Computed values

Within r2SCAN, the (110) face of B$_{2}$CS (space group No. 122) (5.8 Å slab) is found to have a surface energy of 1.64 J/m².
Within PBEsol, the (110) face of O$_{4}$Sc$_{4}$Se$_{4}$Ti (space group No. 12) (10.1 Å slab) is found to have a surface energy of 0.81 J/m².